Simulation summary

crystal & case & theory & remark & d(O–Ga) [Å] & bond length between surface O and adsorbate Zr [Å] \\
\hline
a-InGaZnO$_4$ functionalized with OH at 6.9 groups/nm² & surface O atom (bonded to Ga, and to Zr of the adsorbate; 0.5 Å below the adsorbate-free surface's top heavy atom) beside the adsorbed product of the step O-Zr(NEtMe)3* + H2O → O-Zr(NEtMe)2(OH)* + HNEtMe (earlier: Zr(NEtMe)4 binds at O-H and loses NEtMe as HNEtMe), coverage 0.86 per nm² & r2SCAN+rVV10 & one small patch, and a learned potential made the glass; the surface is metastable, as it has a lower form; the product may have lower forms & 1.81 & 1.95 \\